Calculated properties

La2GdMg3Rh2Pt [Amm2] / DFT (r2SCAN) / net magnetic moment: 0.8 μB per atom
Ti₃Se₄ [#12] / DFT (r2SCAN) / net magnetic moment: 0.0 μB per atom
Gd2Be2GeO7 [P-421m] / DFT (r2SCAN) / net magnetic moment: 0.0 μB per atom
K₂BP₂O₈ [#122] / DFT (r2SCAN) / net magnetic moment: 0.1 μB per atom